PBEsol predicts that a (100) surface slab of ZnIn$_8$ (~10 Å slab cut parallel to {110} of the cubic parent structure, with Hg occupying the outermost In sites) has an average DOS within approximately ±0.2 eV of the Fermi level of 0.379 states/eV per atom. SOGGA gives a (010)-oriented surface of orthorhombic Hf$_3$P (space group Cmcm, orthorhombic) (10.2 Å slab) an average DOS within approximately ±0.2 eV of the Fermi level of 0.958 states/eV per atom. BEEF-vdW gives the (110) surface of MgRuRhSi (space group F-43m) (12.6 Å film) (remark: doubtful) an average DOS within approximately ±0.2 eV of the Fermi level of 0.535 states/eV per atom. HSE06 predicts that the (100) surface of Nb2CuSi2 (space group Immm) (12.8 Å film) has an average DOS within approximately ±0.2 eV of the Fermi level of 0.303 states/eV per atom. LDA gives a (11$\bar{2}$0)-oriented surface of hexagonal TiAgIn (space group P6$_3$/mmc, hexagonal) (4.6 Å slab) an average DOS within approximately ±0.2 eV of the Fermi level of 1.128 states/eV per atom. PBEsol predicts that a (010)-oriented surface of orthorhombic Rh$_3$CuZn$_2$ (space group Cmmm, orthorhombic) (6.3 Å slab) has an average DOS within approximately ±0.2 eV of the Fermi level of 1.264 states/eV per atom. r2SCAN predicts that a (100)-oriented surface of tetragonal YbFe$_4$Ge$_2$ (space group P4$_2$/mnm, tetragonal) (7.1 Å slab) (remark: 4f moments left out) has an average DOS within approximately ±0.2 eV of the Fermi level of 0.804 states/eV per atom, a spin polarization P close to the Fermi level of -35.94 % and a maximum atom-resolved spin moment of 2.712 Bohr magnetons. PBEsol gives a (11$\bar{2}$0)-oriented surface of rhombohedral Sr$_3$Ni$_3$Ga$_4$ (space group R3m, rhombohedral) (20.5 Å slab) an average DOS within approximately ±0.2 eV of the Fermi level of 0.575 states/eV per atom. HSE12 predicts that monoclinic PdAuAg$_4$ (space group C2/m, monoclinic) has an average DOS within approximately ±0.2 eV of the Fermi level of 0.203 states/eV per atom. r2SCAN predicts that a (010) surface slab of W$_2$MoVO$_8$ (film thickness ~10 Å, plane indexed on the ordered lattice) (remark: doubtful) has an average DOS within approximately ±0.2 eV of the Fermi level of 0.260 states/eV per atom, a spin polarization P close to the Fermi level of -11.88 % and a maximum atom-resolved spin moment of 1.593 Bohr magnetons. HISS predicts that a (100) film of TaCo2Ni (about 9 Å thick, with Cu for the outermost Co) has an average DOS within approximately ±0.2 eV of the Fermi level of 0.369 states/eV per atom, a spin polarization P close to the Fermi level of -8.28 % and a maximum atom-resolved spin moment of 1.849 Bohr magnetons. PBEsol predicts that trigonal PtCu$_2$Al$_2$ (space group P3m1, trigonal) has an average DOS within approximately ±0.2 eV of the Fermi level of 0.317 states/eV per atom, a Hill shear modulus of 57.17 GPa, a Hill-averaged Young's modulus of 150.9 GPa, a second-order elastic constant C$_{11}$ of 217.7 GPa, a second-order elastic constant C$_{12}$ of 111.7 GPa and a second-order elastic constant C$_{13}$ of 77.46 GPa. r2SCAN predicts that a (110)-oriented surface of tetragonal Y$_5$PdIn$_4$ (space group P4/mmm, tetragonal) (7.4 Å slab) has an average DOS within approximately ±0.2 eV of the Fermi level of 0.796 states/eV per atom. HSE06 gives the (100) surface of Ca3Pd2Au7 (space group C2/m) (9.0 Å film) an average DOS within approximately ±0.2 eV of the Fermi level of 0.263 states/eV per atom. r²SCAN+SOC predicts that a (101)-oriented surface of tetragonal NbRu$_3$Ge$_2$ (space group P4/mmm, tetragonal) (11.4 Å slab) has an average DOS within approximately ±0.2 eV of the Fermi level of 0.516 states/eV per atom. r2SCAN predicts that the (10-10) surface of La3Pd2NiSn3 (space group P-62m) (19.7 Å film) has an average DOS within approximately ±0.2 eV of the Fermi level of 0.410 states/eV per atom. r²SCAN+SOC gives a (11$\bar{2}$0)-oriented surface of hexagonal BaPdAs (space group P$\bar{6}$m2, hexagonal) (6.5 Å slab) an average DOS within approximately ±0.2 eV of the Fermi level of 1.004 states/eV per atom. r²SCAN+D3(BJ)+SOC predicts that a (001)-oriented surface of cubic SrPtGe (space group P2$_1$3, cubic) (13.2 Å slab) has an average DOS within approximately ±0.2 eV of the Fermi level of 0.371 states/eV per atom. LDA predicts that tetragonal Ca$_4$Mg (space group P$\bar{4}$2$_1$c, tetragonal) has an average DOS within approximately ±0.2 eV of the Fermi level of 1.299 states/eV per atom. r²SCAN+SOC predicts that monoclinic CsSnSb (space group C2/m, monoclinic) has an average DOS within approximately ±0.2 eV of the Fermi level of 0.105 states/eV per atom. PBEsol gives the (010) surface of InBi (space group Pmmn) (8.5 Å film) an average DOS within approximately ±0.2 eV of the Fermi level of 0.681 states/eV per atom. r²SCAN+D3(BJ)-ATM gives a (11$\bar{2}$0)-oriented surface of hexagonal V$_2$CGe (space group P6$_3$/mmc, hexagonal) (7.4 Å slab) an average DOS within approximately ±0.2 eV of the Fermi level of 0.717 states/eV per atom. LDA predicts that orthorhombic Sc$_3$NiZn$_2$ (space group Cmmm, orthorhombic) has an average DOS within approximately ±0.2 eV of the Fermi level of 0.738 states/eV per atom. BEEF-vdW gives a (010)-oriented surface of monoclinic MgAu$_3$Zn$_4$ (space group C2/m, monoclinic) (5.5 Å slab) an average DOS within approximately ±0.2 eV of the Fermi level of 0.374 states/eV per atom. HSE06 predicts that a (110) surface slab of YPd$_2$Sn (≈7 Å thick, Pd → Ni substitution at the outermost Pd sites) has an average DOS within approximately ±0.2 eV of the Fermi level of 0.338 states/eV per atom. HSE06 gives a (0001)-oriented surface of trigonal Fe$_2$Ga$_3$ (space group P$\bar{3}$m1, trigonal) (19.5 Å slab) an average DOS within approximately ±0.2 eV of the Fermi level of 0.280 states/eV per atom, a spin polarization P close to the Fermi level of -16.63 % and a maximum atom-resolved spin moment of 3.043 Bohr magnetons. PBEsol gives tetragonal tantalum diarsenide (space group I4/mmm, tetragonal) an average DOS within approximately ±0.2 eV of the Fermi level of 0.438 states/eV per atom, a mean carrier speed at the Fermi energy of 9.002 10⁵ m/s, a Hill shear modulus of 92.03 GPa, a Hill-averaged Young's modulus of 231.4 GPa, a second-order elastic constant C$_{11}$ of 273.0 GPa and a second-order elastic constant C$_{12}$ of 121.2 GPa. HLE17 predicts that a (001)-oriented surface of tetragonal HfTiN$_2$ (space group I4$_1$/amd, tetragonal) (4.4 Å slab) (remark: doubtful: the run may have ended in a false, metastable or unconverged electronic or spin state) has an average DOS within approximately ±0.2 eV of the Fermi level of 0.503 states/eV per atom. HISS gives a (10$\bar{1}$0)-oriented surface of rhombohedral Sc$_2$TeSe (space group R$\bar{3}$m, rhombohedral) (11.4 Å slab) an average DOS within approximately ±0.2 eV of the Fermi level of 0.500 states/eV per atom. r²SCAN+rVV10 gives tetragonal MoPd$_3$ (space group I4/mmm, tetragonal) an average DOS within approximately ±0.2 eV of the Fermi level of 0.710 states/eV per atom and a mean carrier speed at the Fermi energy of 3.992 10⁵ m/s. vdW-DF2 gives the (001) surface of Ba8AuIn2 (space group C2/m) (22.7 Å film) an average DOS within approximately ±0.2 eV of the Fermi level of 0.917 states/eV per atom. r²SCAN+SOC gives the (100) surface of Au3Cu7 (space group C2/m) (19.9 Å film) an average DOS within approximately ±0.2 eV of the Fermi level of 0.258 states/eV per atom.